{"compound": "FePtNi6", "space_group": "P4/mmm", "system": "Pt-site Ir (IrPt), 1-in-4 replacement", "method": "PET-OMat-S (machine-learned potential)", "ΔE_sub [eV]": 0.45}
{"compound": "MgCdHgTe3", "space_group": "C222", "method": "PBE+D3", "conduction-band effective mass [mₑ]": 0.08}
{"compound": "InGa2P2As", "space_group": "Cm", "system": "neutral In vacancy, 36-atom cell, from the pure elements", "method": "LAK", "remark": "doubtful: it includes the strain energy of another functional's geometry", "E_f [eV]": 4.56}
{"compound": "GeSb2Te4", "space_group": "R3m", "system": "sheet, 1 layer", "method": "r²SCAN", "remark": "doubtful", "electron affinity (EA) [eV]": 4.13}
{"compound": "InCr2FeO4Cl4", "system": "freestanding sheet", "method": "HSE03", "remark": "not the ground state", "maximum local spin moment [Bohr magnetons]": 4.011}
{"compound": "R-phase bismuth ferrite", "system": "neutral Bi vacancy (VBi), 30 atoms/cell", "method": "r²SCAN", "computed maximum bandgap in the neighbourhood of the Fermi energy [eV]": 0.352, "computed gap between the highest occupied and lowest unoccupied levels [eV]": 0.000}
{"compound": "silica", "space_group": "P6_322", "system": "neutral O interstitial (O_i), supercell of 36 atoms, under oxygen-rich conditions", "method": "GGA-PBE", "E_f [eV]": 3.20}
{"compound": "BiSbTe3", "space_group": "R3m", "system": "sheet, 3 layers", "method": "vdW-DF-cx", "remark": "doubtful", "ionisation energy [eV]": 4.81}